1. VNi₉Ge₂ (No. 123): r²SCAN V_zz(V) 1.46 ×10²¹ V/m², asymmetry parameter of the electric field gradient at V 0.00, magnitude of C_Q(V) 1.83 MHz, highest zero-field quadrupole resonance frequency of the V nuclei 0.392 MHz, V_zz(Ge) 0.75 ×10²¹ V/m², asymmetry parameter of the electric field gradient at Ge 0.00
2. Ge (I4/mmm): r²SCAN V_zz(Ge) 2.71 ×10²¹ V/m², asymmetry parameter of the electric field gradient at Ge 0.02, magnitude of C_Q(Ge) 12.8 MHz, highest zero-field quadrupole resonance frequency of the Ge nuclei 2.14 MHz
3. Ca₃Rh₉Sn₃Si₂ (No. 189): r²SCAN V_zz(Si) -2.05 ×10²¹ V/m², asymmetry parameter of the electric field gradient at Si 0.00
4. Zr₄RhCd (No. 123): r²SCAN V_zz(Rh) -4.92 ×10²¹ V/m², asymmetry parameter of the electric field gradient at Rh 0.00, V_zz(Cd) -3.95 ×10²¹ V/m², asymmetry parameter of the electric field gradient at Cd 0.00